Relaxed structures from a DFT study of the aqueous cleavage of the Si-N bond of Si(NHSiH3)(OH)2-NHSiH3 (a cluster model of silicon nitride) by water (helped by H3PO4); 3 further explicit waters

They can include metastable forms and fragments. Learned potentials proposed many of the starting structures.

An intermediate (21 H, 2 N, 10 O, 1 P and 3 Si atoms, singlet), relaxed in B3LYP-D4 in a continuum of water:
37
pbc="F F F"
O -1.085 -0.654 1.321
Si -0.73 0.558 0.242
O -1.447 0.54 -1.249
N -2.423 1.404 0.931
Si -2.716 1.325 2.711
N 0.196 1.962 0.727
Si 1.516 2.583 -0.238
O 1.842 0.766 2.806
O 2.508 -1.868 -1.176
P 1.702 -1.384 0.073
O 0.893 -2.464 0.735
O 2.851 -0.837 0.997
O 0.798 -0.205 -0.363
O -0.009 -0.192 -3.517
O 0.916 -2.748 -2.974
O -0.78 -3.741 -1.042
H -0.494 -1.437 1.289
H -0.899 0.242 -2.008
H -2.488 2.368 0.582
H -1.425 1.507 3.401
H -3.348 0.03 3.018
H -3.632 2.437 3.056
H -0.322 2.723 1.167
H 2.815 1.962 0.106
H 1.289 2.414 -1.695
H 1.602 4.036 0.059
H 2.515 -0.258 1.758
H 1.302 0.3 3.464
H -3.182 0.91 0.446
H -0.243 -3.307 -0.335
H -0.514 -0.021 -4.329
H 1.193 1.24 2.229
H 0.767 0.389 -3.579
H 1.913 -2.254 -1.928
H 0.531 -1.891 -3.272
H 0.225 -3.15 -2.391
H -1.636 -3.287 -1.02
